Compound, System, Method, Remark, Quadrupole coupling C_Q of ¹⁷O [MHz]
amorphous InGaZnO4 (a-InGaZnO4), "O atom (bonded to 2 Ga and 2 Zn; 3.90 Å from the defect) at an O vacancy holding one H (charge -1; as H on metal; the missing O was bonded to 2 Ga and 1 Zn; nearest metals Zn at 1.6 Å, Ga at 1.8 Å, Ga at 1.9 Å, Zn at 3.2 Å and In at 3.3 Å)", HSE06 on r²SCAN geometries, "such values missed their lab check; a learned potential made the glass; it may ionize in a larger cell; metals trap two of the electrons, and in HSE06 such forms are almost never as stable as charge +1", -1.64